{"formula": "NaNbF6", "sg": "Fm-3m", "case": "on the lattice of InNbF6", "xc": "DFT (PBEsol)", "remark": "without LO-TO splitting", "highest phonon wavenumber at q = 0 (without LO–TO splitting) [cm^-1]": 639}
{"formula": "InScAl3N5", "sg": "#160", "case": "[0001] axis strained uniaxially by +2.4%", "xc": "DFT (r2SCAN)", "average transverse strain [%]": -0.480}